Simulation summary

Within revPBE, Co3ZnN (Pm-3m) (spins ferromagnetic) is found to have a net spin moment of 0.59 μB/atom.
Within MEAM (force field), monoclinic Co$_3$Fe$_4$Mn (No. 6) (uniaxial [001] strain of -1.5%) is found to have a volume of 11.5 Å^3/atom.
Within MACE-MPA-0 (machine-learned potential), hexagonal CoAg (No. 187) is found to have an elastic tensor component C$_{44}$ of 34.65 GPa.
hexagonal Zn$_4$CuRu (No. 191) was studied in SevenNet-0 (machine-learned potential), where its volume equals 13.8 Å^3/atom.
trigonal ordered ZrSe$_{1.2}$Te$_{0.8}$ (No. 156) was studied in rev-vdW-DF2, where its formation energy per atom equals -1.17 eV atom⁻¹.
Within optB88-vdW, trigonal GeSSe (No. 156) is found to have a formation energy per atom of -0.20 eV atom⁻¹.
Within PET-OMat-S (machine-learned potential), monoclinic Ni$_3$MnF$_8$ (No. 10) is found to have a G$_{Hill}$ of 39.90 GPa and a VRH Young's modulus of 105.7 GPa.
Within LDA, a 2D form of MoTe$_2$ (+2% in-plane uniaxial strain perpendicular to the shortest lattice vector, other dimensions fixed) (remark: doubtful) is found to have a density of states within about 0.2 eV of the Fermi energy of 0.240 states/eV per atom.